Computed values

* marcasite-type OsSb2, -1% uniaxial deformation along [100]: r2SCAN min. optical phonon freq. at Γ (imag. as negative) 99.56 1/cm